## Mg2Al3B10 (space group P6/mmm), P substituting for B (site 2 of 3), 2.5% P
r2SCAN results
density of states within about 0.4 eV of the Fermi level: 0.093 states/eV per atom